Simulation summary

amorphous Ge$_{0.34}$Te$_{0.44}$Se$_{0.22}$ by r2SCAN+rVV10 (remark: a learned potential made the glass) → density ρ 5.030 g/cm^3, modulus of elasticity in tension 21.1 GPa, mean coordination number (MCN) 2.71, mean bond length 2.568 Å, ΔE$_{form}$ -0.0329 eV/atom
amorphous Zr$_{0.5}$Ti$_{0.28}$Pb$_{0.22}$O$_{1.78}$ by r2SCAN+rVV10 (remark: a learned potential made the glass) → density ρ 5.793 g/cm^3, modulus of elasticity in tension 88.7 GPa, average cation coordination number 5.97, mean bond length 2.155 Å, ΔE$_{form}$ -3.16 eV/atom
amorphous TaSiLaO$_x$N$_y$ (Ta:Si:La = 45:35:20, O:N = 84:16) by a learned potential → density ρ 5.814 g/cm^3, total atomic number density 69.31 atoms/nm³, average cation coordination number 5.37
amorphous Si71B13Al8Y8 oxynitride with 25% N by r2SCAN+rVV10 (remark: a learned potential made the glass) → density ρ 2.701 g/cm^3, modulus of elasticity in tension 97.2 GPa, average cation coordination number 4.06, mean bond length 1.734 Å, ΔE$_{form}$ -2.45 eV/atom
amorphous Sb$_{0.53}$Te$_{0.47}$ by r2SCAN+rVV10 (remark: a learned potential made the glass) → density ρ 5.942 g/cm^3, modulus of elasticity in tension 23.0 GPa, mean coordination number (MCN) 2.76, mean bond length 2.905 Å, ΔE$_{form}$ 0.0353 eV/atom
amorphous AlSiMgZrO$_x$N$_y$ (Al:Si:Mg:Zr = 36:31:17:16, O:N = 50:50) by r2SCAN+rVV10 (remark: a learned potential made the glass) → density ρ 3.449 g/cm^3, modulus of elasticity in tension 162 GPa, average cation coordination number 4.51, mean bond length 1.914 Å, ΔE$_{form}$ -2.19 eV/atom
amorphous Co$_{0.87}$Y$_{0.13}$ by r2SCAN (remark: a learned potential made the glass) → density ρ 7.890 g/cm^3, mean coordination number (MCN) 12.3, mean bond length 2.643 Å, ΔE$_{form}$ 0.0476 eV/atom
amorphous Zr$_{0.65}$B$_{0.35}$ by r2SCAN (remark: a learned potential made the glass) → density ρ 6.127 g/cm^3, mean coordination number (MCN) 11.3, mean bond length 2.872 Å, ΔE$_{form}$ -0.278 eV/atom
amorphous Fe78P22 by r2SCAN (remark: a learned potential made the glass) → density ρ 7.092 g/cm^3, mean coordination number (MCN) 12.2, mean bond length 2.563 Å, ΔE$_{form}$ -0.128 eV/atom
amorphous Ga$_{0.56}$Ge$_{0.3}$Al$_{0.14}$O$_{1.65}$ by r2SCAN+rVV10 (remark: a learned potential made the glass) → density ρ 4.794 g/cm^3, modulus of elasticity in tension 107 GPa, average cation coordination number 4.69, mean bond length 1.863 Å, ΔE$_{form}$ -2.06 eV/atom
amorphous Ca$_{0.68}$Zr$_{0.2}$B$_{0.07}$P$_{0.05}$ by r2SCAN (remark: a learned potential made the glass) → density ρ 2.281 g/cm^3, mean coordination number (MCN) 11.9, mean bond length 3.612 Å, ΔE$_{form}$ -0.0374 eV/atom
amorphous Ge5Te80Se15 by r2SCAN+rVV10 (remark: a learned potential made the glass) → density ρ 5.511 g/cm^3, modulus of elasticity in tension 18.7 GPa, mean coordination number (MCN) 2.30, mean bond length 2.744 Å, ΔE$_{form}$ 0.0863 eV/atom
amorphous Co$_{0.67}$Fe$_{0.11}$Ta$_{0.1}$B$_{0.12}$ by r2SCAN (remark: a learned potential made the glass) → density ρ 9.771 g/cm^3, mean coordination number (MCN) 12.2, mean bond length 2.499 Å, ΔE$_{form}$ 0.0304 eV/atom
amorphous Hf51Bi27Zr15Ta7 oxide by r2SCAN+rVV10 (remark: a learned potential made the glass) → density ρ 8.680 g/cm^3, modulus of elasticity in tension 109 GPa, average cation coordination number 6.22, mean bond length 2.160 Å, ΔE$_{form}$ -3.10 eV/atom
amorphous As–Sb–Te (50 at.% As, 20 at.% Sb and 30 at.% Te) by r2SCAN+rVV10 (remark: a learned potential made the glass) → density ρ 5.567 g/cm^3, modulus of elasticity in tension 27.2 GPa, mean coordination number (MCN) 2.78, mean bond length 2.674 Å, ΔE$_{form}$ 0.0903 eV/atom
amorphous Si$_{0.45}$Y$_{0.29}$Al$_{0.17}$B$_{0.09}$O$_{1.725}$ by r2SCAN+rVV10 (remark: a learned potential made the glass) → density ρ 3.371 g/cm^3, modulus of elasticity in tension 87.7 GPa, average cation coordination number 4.75, mean bond length 1.923 Å, ΔE$_{form}$ -3.24 eV/atom
amorphous Si45La36Al19 oxide by a learned potential → density ρ 4.016 g/cm^3, total atomic number density 69.12 atoms/nm³, average cation coordination number 5.191
amorphous Ti$_{0.5}$Ta$_{0.25}$Zr$_{0.25}$O$_{2.125}$ by r2SCAN+rVV10 (remark: a learned potential made the glass) → density ρ 5.424 g/cm^3, modulus of elasticity in tension 115 GPa, average cation coordination number 5.94, mean bond length 2.010 Å, ΔE$_{form}$ -3.30 eV/atom
amorphous Fe$_{0.84}$B$_{0.16}$ by r2SCAN (remark: a learned potential made the glass) → density ρ 7.413 g/cm^3, mean coordination number (MCN) 12.3, mean bond length 2.498 Å, ΔE$_{form}$ 0.0520 eV/atom
amorphous Sb32Ge7Se61 by r2SCAN+rVV10 (remark: a learned potential made the glass) → density ρ 5.010 g/cm^3, modulus of elasticity in tension 17.7 GPa, mean coordination number (MCN) 2.56, mean bond length 2.586 Å, ΔE$_{form}$ -0.201 eV/atom
amorphous Zn$_{0.72}$Mg$_{0.15}$Sn$_{0.13}$O$_{1.13}$ by r2SCAN+rVV10 (remark: a learned potential made the glass) → density ρ 5.453 g/cm^3, modulus of elasticity in tension 102 GPa, average cation coordination number 4.46, mean bond length 2.002 Å, ΔE$_{form}$ -1.77 eV/atom
amorphous Zn$_{0.55}$Si$_{0.28}$W$_{0.17}$O$_{1.62}$ by r2SCAN+rVV10 (remark: a learned potential made the glass) → density ρ 4.973 g/cm^3, modulus of elasticity in tension 71.1 GPa, average cation coordination number 4.34, mean bond length 1.864 Å, ΔE$_{form}$ -2.20 eV/atom
amorphous Ni50B40Mo10 by r2SCAN (remark: a learned potential made the glass) → density ρ 7.855 g/cm^3, mean coordination number (MCN) 11.3, mean bond length 2.325 Å, ΔE$_{form}$ -0.154 eV/atom